Simulation summary

LiSmAg₂P₂ (space group P3̄m1) by PET-OMat-S (machine-learned potential) → lowest optical-branch frequency at the BZ center (negative for an imaginary mode) 73.20 cm⁻¹
LiLaNiSi (space group F-43m) by B3LYP → lowest optical-branch frequency at the BZ center (negative for an imaginary mode) 77.27 cm⁻¹
K₃RbHgP₂ (space group R3m) by PET-MAD-S 1.6 (machine-learned potential) → lowest optical-branch frequency at the BZ center (negative for an imaginary mode) 41.76 cm⁻¹
B1 YN, (110) biaxial strain, ε = +0.8% by SOGGA → lowest optical-branch frequency at the BZ center (negative for an imaginary mode) 163.2 cm⁻¹
CsAsCl₆ (space group F4̄3m) by PBEsol → lowest optical-branch frequency at the BZ center (negative for an imaginary mode) 38.13 cm⁻¹, n_e − n_o 0.000
SbGaO₃ (space group Cm) by PBEsol → lowest optical-branch frequency at the BZ center (negative for an imaginary mode) 149.0 cm⁻¹, mean electronic dielectric constant ε_∞ 5.129, optical absorption threshold at 10 per micron 3.491 eV, 589 nm reflectivity 18.11 %, n(589 nm) 2.482, imaginary refractive index (589 nm) 0.000
TaMnNi₆ (space group P4/mmm) by PET-OMat-S (machine-learned potential) → lowest optical-branch frequency at the BZ center (negative for an imaginary mode) 128.4 cm⁻¹
BeO (space group P4₂/mnm), (001) biaxial strain, ε = +1% by r2SCAN → lowest optical-branch frequency at the BZ center (negative for an imaginary mode) 193.5 cm⁻¹
CsHg₄Bi₃ (space group P4/mmm) by PET-OMat-S (machine-learned potential) → lowest optical-branch frequency at the BZ center (negative for an imaginary mode) 14.09 cm⁻¹
LaCoGe (space group I4₁md) by PBEsol → lowest optical-branch frequency at the BZ center (negative for an imaginary mode) 38.21 cm⁻¹
Co₃Mo₂Al (space group P4/mmm) by MACE-MPA-0 (machine-learned potential) → lowest optical-branch frequency at the BZ center (negative for an imaginary mode) 105.8 cm⁻¹
Ta₅W₃N₆ (space group C2/m) by PBEsol → lowest optical-branch frequency at the BZ center (negative for an imaginary mode) -91.35 cm⁻¹
Sc2BiSbTe6 (space group Cm) by PET-OMat-S+D3(BJ) (machine-learned potential) → lowest optical-branch frequency at the BZ center (negative for an imaginary mode) 44.02 cm⁻¹
CuAl2PSe2 (space group I-4m2) by LDA → lowest optical-branch frequency at the BZ center (negative for an imaginary mode) 66.44 cm⁻¹
La₄YZr₃Bi₂Sb₂ (space group C2) by PET-OMat-S (machine-learned potential) → lowest optical-branch frequency at the BZ center (negative for an imaginary mode) 51.90 cm⁻¹
Mo₁₀Si₆C (space group P3̄1m) by PET-OMat-S (machine-learned potential) → lowest optical-branch frequency at the BZ center (negative for an imaginary mode) 104.5 cm⁻¹
La₃Al₁₅Hf₅O₃₇ (space group Cc) by PBEsol (remark: doubtful: the cell isn't fully relaxed) → lowest optical-branch frequency at the BZ center (negative for an imaginary mode) 56.00 cm⁻¹
ZnSnH₆ (space group R3̄) by PET-MAD-S 1.6 (machine-learned potential) (remark: doubtful) → lowest optical-branch frequency at the BZ center (negative for an imaginary mode) 164.9 cm⁻¹
Zn₂AlNS₂ (space group Cmc2₁) by PBEsol → lowest optical-branch frequency at the BZ center (negative for an imaginary mode) 87.03 cm⁻¹
hanawaltite (Hg₇O₃Cl₂), (001) biaxial strain, ε = -2% by HSE06 → lowest optical-branch frequency at the BZ center (negative for an imaginary mode) -28.25 cm⁻¹
CsNa₂As (space group Pmmn) by AM05 → lowest optical-branch frequency at the BZ center (negative for an imaginary mode) 41.29 cm⁻¹
NiNa₂CuO₄ (space group P2/m) by PET-OMat-S (machine-learned potential) → lowest optical-branch frequency at the BZ center (negative for an imaginary mode) 136.0 cm⁻¹
Mo₄ZrN₄ (space group I4/m) by PBEsol → lowest optical-branch frequency at the BZ center (negative for an imaginary mode) -68.41 cm⁻¹
C₄H₄N₆S₂ (space group C2/c) by rVV10 → lowest optical-branch frequency at the BZ center (negative for an imaginary mode) 52.74 cm⁻¹
Mo₂S₂SeTe (space group P3m1), (0001) biaxial strain, ε = -2% by r2SCAN+D3(BJ) → lowest optical-branch frequency at the BZ center (negative for an imaginary mode) 29.70 cm⁻¹
TlAu₂Sb (space group P4/mmm) by optB88-vdW → lowest optical-branch frequency at the BZ center (negative for an imaginary mode) 22.11 cm⁻¹
BaRh3Cd2 (space group P6/mmm) by PBEsol → lowest optical-branch frequency at the BZ center (negative for an imaginary mode) -60.93 cm⁻¹
Rb3TaTe4 (space group I-43m) by PBEsol → lowest optical-branch frequency at the BZ center (negative for an imaginary mode) 37.67 cm⁻¹
CaP₂S₄ (space group I4/m) by PET-MAD-S 1.6 (machine-learned potential) → lowest optical-branch frequency at the BZ center (negative for an imaginary mode) -252.1 cm⁻¹
RbTl₃I₄ (space group Cmmm) by PBEsol → lowest optical-branch frequency at the BZ center (negative for an imaginary mode) 15.22 cm⁻¹
Hg₆Se₄TeS (space group C222) by Stillinger-Weber (force field) → lowest optical-branch frequency at the BZ center (negative for an imaginary mode) 51.67 cm⁻¹
YbPt3B2 (space group P6/mmm) by PBEsol → lowest optical-branch frequency at the BZ center (negative for an imaginary mode) -36.65 cm⁻¹